DFT results

Task: estimate the HSE06 result for a (101)-oriented slab of Co1 Nb2 (about 10 Å thick).
Answer: calculated Eg 0.00 eV

Task: estimate the HSE06@PBE result for LaYAl2O6 [Imm2].
Answer: calculated Eg 6.00 eV

Task: estimate the HSE06+D3(BJ) result for Nb3 Se1 Te5 [Cm, #8].
Answer: calculated Eg 0.00 eV

Q: What does PBEsol+DMFT give for the (11-20) facet of Mg1 N2 V1 [R-3m, #166] (7.2 Å film)?
A: The calculated Eg is 0.00 eV.